Q: What does LDA give for TaNbCuNi in P4mm?
A: The volume is 13.9 Å³/atom.

Q: What does r2SCAN give for SrMg6Y in P4/mmm (using the CaMg6Y cell parameters)?
A: The density of states within about 0.2 eV of the Fermi level is 0.731 states/eV per atom.

Q: What does rSCAN give for Ti2VRh in P4/mmm (remark: doubtful: it includes the strain energy of another functional's geometry)?
A: The energy of formation is -0.48 eV/atom.

Task: estimate the HSE06 result for La2Zr2O5Te2 in I4/mmm (under 6 GPa pressure).
Answer: volume 19.1 Å³/atom

Q: What does BLYP give for double perovskite Ba2ZnWO6 (+3.6% biaxial strain in (110), no Poisson relaxation)?
A: The energy relative to the unstrained cell is 27.91 meV/atom and the mean in-plane stress, positive in tension is 7.811 GPa.

Task: estimate the r2SCAN result for PbTi2SnO6 in Amm2 (+3.6% biaxial strain in (001), no Poisson relaxation) (remark: without LO-TO splitting).
Answer: top optical phonon 851 cm-1

Task: estimate the r2SCAN+D3(BJ)+SOC result for TiNb2Mo3 in Cmmm.
Answer: volume 16.1 Å³/atom

Task: estimate the PBEsol result for SnSi4C in Imm2.
Answer: energy of formation 0.35 eV/atom

Task: estimate the BEEF-vdW result for CdI2-type ZrTe2 (uniaxial strain ε = +3% along [11-20]) (remark: without LO-TO splitting).
Answer: top optical phonon 199 cm-1

Q: What does PBEsol give for La2ScSnN in P4/mmm?
A: The bulk modulus is 85 GPa.

Q: What does HSE06 give for VMnAl2 in F-43m (-3% uniaxial strain along [110]) (remark: without LO-TO splitting)?
A: The top optical phonon is 441 cm-1.

Q: What does SCAN give for TaVMoIr in F-43m?
A: The energy of formation is -0.47 eV/atom.